Task: estimate the DFT-HSE06 result for Re_Ga in alpha-GaN (net spin 0 μB at charge +4 and 1 μB at charge +3) (remark: an unsure charge correction).
Answer: transition level (4+/3+) above E_v 0.20 eV and transition level (4+/3+) below E_c 3.02 eV